Task: estimate the PET-OMAD-S (machine-learned potential) result for NaLiS2 (P63/mmc) (+0.8% uniaxial strain along [1-100]).
Answer: energy relative to the unstrained cell 0.159 meV/atom and uniaxial stress, positive in tension 0.337 GPa

Task: estimate the PET-OMat-S+D3(BJ) (machine-learned potential) result for monoclinic CdMnS2 (No. 8) (+2.4% uniaxial strain along [100]).
Answer: energy relative to the unstrained cell 1.750 meV/atom and uniaxial stress, positive in tension 1.066 GPa

Task: estimate the PET-OMat-S (machine-learned potential) result for WTi3Si3Ge (Pm) (+2.4% biaxial strain in the (001) plane).
Answer: energy relative to the unstrained cell 11.39 meV/atom and mean in-plane stress, positive in tension 4.424 GPa

Task: estimate the CHGNet 0.3.0 (machine-learned potential) result for tetragonal Th2SbN2 (No. 139) (-3% biaxial strain in the (001) plane).
Answer: energy relative to the unstrained cell 16.79 meV/atom and mean in-plane stress, positive in tension -3.975 GPa

Task: estimate the PET-OMAD-S (machine-learned potential) result for trigonal In7AlP3Sb5 (No. 156) (+0.8% biaxial strain in the (0001) plane).
Answer: energy relative to the unstrained cell 1.042 meV/atom and mean in-plane stress, positive in tension 0.687 GPa

Q: What does PET-MAD-S 1.6 (machine-learned potential) give for orthorhombic WMo3C4 (No. 44) (+3% shear strain between [001] and [010])?
A: The energy relative to the unstrained cell is 4.155 meV/atom and the shear stress is 4.592 GPa.

Task: estimate the SevenNet-l3i5 (machine-learned potential) result for hexagonal PtPdSi (No. 189) (-1.5% biaxial strain in the (0001) plane, other dimensions held).
Answer: energy relative to the unstrained cell 9.374 meV/atom and mean in-plane stress, positive in tension -7.060 GPa

Task: estimate the MACE-MPA-0+D3(BJ) (machine-learned potential) result for 2H-WSe2 (+1.6% uniaxial strain along [1-100]).
Answer: energy relative to the unstrained cell 2.917 meV/atom and uniaxial stress, positive in tension 2.776 GPa

Task: estimate the r2SCAN+rVV10 result for tetragonal YPbPS (No. 123) (-3% biaxial strain in the (001) plane).
Answer: energy relative to the unstrained cell 32.97 meV/atom and mean in-plane stress, positive in tension -7.777 GPa

Q: What does GFN1-xTB (tight binding) give for 8H-SiC (+1% biaxial strain in the (0001) plane)?
A: The energy relative to the unstrained cell is 3.405 meV/atom and the mean in-plane stress, positive in tension is 4.763 GPa.

Task: estimate the rSCAN result for trigonal Ga2AsSb (No. 156) (+3% biaxial strain in the (0001) plane, other dimensions held) (remark: doubtful: it includes the strain energy of another functional's geometry).
Answer: energy relative to the unstrained cell 41.32 meV/atom

Q: What does rigid-ion Morse (force field) give for cubic Mg3ZnO4 (No. 221) (-0.5% uniaxial strain along [110])?
A: The energy relative to the unstrained cell is 0.193 meV/atom and the uniaxial stress, positive in tension is -1.326 GPa.

Q: What does PBEsol give for zinc-blende CdO (-1% biaxial strain in the (110) plane)?
A: The energy relative to the unstrained cell is 1.117 meV/atom and the mean in-plane stress, positive in tension is -1.006 GPa.

Task: estimate the optB88-vdW result for monoclinic W2MoS3Se3 (No. 8) (-1.6% biaxial strain in the (001) plane).
Answer: energy relative to the unstrained cell 4.305 meV/atom and mean in-plane stress, positive in tension -2.249 GPa

Q: What does WC give for zinc-blende ZnS (No. 216) (+1% uniaxial strain along [110], other dimensions held)?
A: The energy relative to the unstrained cell is 0.816 meV/atom and the uniaxial stress, positive in tension is 1.310 GPa.

Task: estimate the PET-MAD-S 1.6 (machine-learned potential) result for C16 Zr2Ni (I4/mcm) (-4.5% uniaxial strain along [100]).
Answer: energy relative to the unstrained cell 5.632 meV/atom and uniaxial stress, positive in tension -2.668 GPa

Task: estimate the MACE-MPA-0 (machine-learned potential) result for orthorhombic GeSc2SeTe3 (No. 44) (+1.5% uniaxial strain along [001], other dimensions held).
Answer: energy relative to the unstrained cell 0.918 meV/atom and uniaxial stress, positive in tension 0.660 GPa

Q: What does Buckingham (force field) give for anatase TiO2 (No. 141) (+4.5% shear strain between [110] and [001])?
A: The energy relative to the unstrained cell is 1.839 meV/atom and the shear stress is 1.178 GPa.

Q: What does PET-MAD-S 1.6 (machine-learned potential) give for tetragonal W7Mo (No. 115) (-2% uniaxial strain along [110])?
A: The energy relative to the unstrained cell is 6.117 meV/atom and the uniaxial stress, positive in tension is -6.107 GPa.

Q: What does PBE give for orthorhombic CdSb (No. 61) (-3% biaxial strain in the (010) plane, other dimensions held) (remark: doubtful)?
A: The energy relative to the unstrained cell is 17.12 meV/atom.

Q: What does r²SCAN give for trigonal Ru2PtAg (No. 156) (+3% biaxial strain in the (0001) plane) (remark: doubtful)?
A: The energy relative to the unstrained cell is 35.97 meV/atom.

Q: What does PET-OMat-S (machine-learned potential) give for MoCSi (I4mm) (-0.8% biaxial strain in the (001) plane)?
A: The energy relative to the unstrained cell is 1.340 meV/atom and the mean in-plane stress, positive in tension is -1.220 GPa.

Q: What does PET-OMAD-S (machine-learned potential) give for monoclinic SnGe3Si2N8 (No. 6) (+3% shear strain between [010] and [001])?
A: The energy relative to the unstrained cell is 1.635 meV/atom and the shear stress is 1.449 GPa.

Task: estimate the PBEsol result for trigonal NbZr2O6 (No. 164) (+1.2% biaxial strain in the (0001) plane).
Answer: energy relative to the unstrained cell 2.519 meV/atom and mean in-plane stress, positive in tension 3.145 GPa